Simulation summary

Q: What does HSE give for LuO(OH) (lutetium oxyhydroxide) (P2₁/c)?
A: The formation energy is -2.70 eV/atom.

Task: estimate the r²SCAN result for Rb₂HfF₆ (rubidium hexafluorohafnate) (C2/c).
Answer: formation energy -3.70 eV/atom

Q: What does r²SCAN give for Li₂AgBi (F4̄3m)?
A: The formation energy is -0.39 eV/atom.

Task: estimate the r²SCAN result for Hf₄Fe₂In₃Sn₂ (P2/m).
Answer: formation energy -0.24 eV/atom

Q: What does r²SCAN give for BaFe(CO₃)₂ (R3̄)?
A: The formation energy is -1.93 eV/atom.

Q: What does GGA-PBE give for TlCuThSe₃ (Cmcm)?
A: The formation energy is -1.08 eV/atom.

Q: What does r2SCAN+rVV10 give for Ag₃AsS₄ (silver thioarsenate) (I4̄2m)?
A: The formation energy is -0.12 eV/atom.

Task: estimate the r2SCAN+rVV10 result for Be₃CrO₅H (P3̄m1).
Answer: formation energy -2.56 eV/atom

Task: estimate the r²SCAN result for Y₃GaGe (Cmmm).
Answer: formation energy -0.76 eV/atom

Task: estimate the r²SCAN result for SrCaAuIn₇ (P4mm).
Answer: formation energy -0.44 eV/atom

Q: What does HSE give for TlRu(SO₄)₂ (C2/m)?
A: The formation energy is -1.27 eV/atom.

Task: estimate the r²SCAN result for NaBaH₃ (Imma).
Answer: formation energy -0.47 eV/atom

Q: What does r2SCAN+rVV10 give for Ag₂FeO₄ (Fd3̄m)?
A: The formation energy is -0.66 eV/atom.

Task: estimate the r2SCAN+rVV10 result for Rb₂Hg₃S₄ (Ibam).
Answer: formation energy -0.71 eV/atom

Q: What does r²SCAN give for Li₅NiN₃ (Cm)?
A: The formation energy is -0.31 eV/atom.

Task: estimate the r2SCAN+rVV10 result for RbAlGe₂O₆ (C2).
Answer: formation energy -2.24 eV/atom

Task: estimate the r²SCAN result for LaPdCd2 (Cmcm).
Answer: formation energy -0.64 eV/atom

Q: What does r²SCAN give for CsAuAs (Cmce)?
A: The formation energy is -0.60 eV/atom.

Task: estimate the r²SCAN result for KSr₂Nb₃O₁₀ (Amm2).
Answer: formation energy -3.01 eV/atom

Task: estimate the r2SCAN+rVV10 result for Rb₂SnAs₂ (Ibam).
Answer: formation energy -0.55 eV/atom

Task: estimate the r²SCAN result for Rb₃AlF₆ (C2/m).
Answer: formation energy -3.41 eV/atom

Q: What does r²SCAN give for K₂PdTeO₅ (P2₁/m)?
A: The formation energy is -1.32 eV/atom.

Task: estimate the r²SCAN result for RuTa3S6 (P6322).
Answer: formation energy -1.14 eV/atom

Task: estimate the PBE+U result for NaCrCl₃ (Cc).
Answer: formation energy -1.64 eV/atom

Task: estimate the r²SCAN result for Fe₆GaGe (P4/mmm).
Answer: formation energy -0.10 eV/atom

Task: estimate the GGA-PBEsol result for LiBC₃ (Cmmm).
Answer: formation energy -0.18 eV/atom

Q: What does r²SCAN give for LaZnSb₂ (P4/nmm)?
A: The formation energy is -0.76 eV/atom.

Task: estimate the r2SCAN+rVV10 result for YB₂C (Pbam).
Answer: formation energy -0.63 eV/atom

Task: estimate the HSE result for Ca₄ZnO₅ (P3m1).
Answer: formation energy -2.64 eV/atom

Task: estimate the r2SCAN+rVV10 result for 1T-platinum ditelluride.
Answer: formation energy -0.43 eV/atom
When PtTe2 (P-3m1) is measured, the formation enthalpy is -14 kcal/mol, or -0.202 eV/atom (298 K).

Q: What does r²SCAN give for Ba₂Co₂O₅ (Cc)?
A: The formation energy is -2.06 eV/atom.

Q: What does GGA-PBE give for ZrBr (zirconium monobromide) (P6̄m2)?
A: The formation energy is -0.68 eV/atom.